DFT results

We ran transition-state theory on HSE06-D3(BJ)//r2SCAN+rVV10 on the reaction O-H* + HfCp2Cl2 → O-Hf(C5H5)2Cl* + HCl (HfCp2Cl2 = dichlorobis(cyclopentadienyl)hafnium) at a full inhibitor layer of bis(dimethylamino)dimethylsilane (bound by SiMe2(NMe2)2 + H* → SiC4H12N* + C2H7N; 2.1 per nm²), less one molecule per cell, on amorphous SiO2 with 4.1 OH per nm² (1.45 nm² cell, gas at 10 Pa) (remark: not checked against measurements; one patch of a glass that a learned potential made; the reference layer relaxed to a lower form; the slab has a lower form; with estimated vibrations) and found that its Arrhenius activation energy Ea with the adsorbed state as initial state, T = 250 °C is 1.16 eV, its log10 k_fwd (k_fwd in s⁻¹, adsorbed reactant) at 250 °C is 0.6, its common logarithm of the rate coefficient for the reverse process (per second) at 250 °C is 7.9 and its log10 of the probability of reaction per gas-surface collision at 250 °C is -8.6.